Calculated properties

We ran HSE06 on r2SCAN geometries on an O atom (bonded to 2 In and 1 Ga; 2.59 Å from the defect) at an O vacancy (charge +2; the missing O was bonded to 1 In and 2 Ga; nearest metals In at 2.1 Å, Ga at 2.6 Å, Ga at 2.6 Å, In at 3.3 Å and Zn at 3.4 Å) in amorphous InGaZnO₄ with a low mass density of 5.53 g cm⁻³ (remark: such values missed their lab check; a learned potential made the glass) and found that its ¹⁷O quadrupole coupling C_Q (eQV_zz/h) is -3.38 MHz.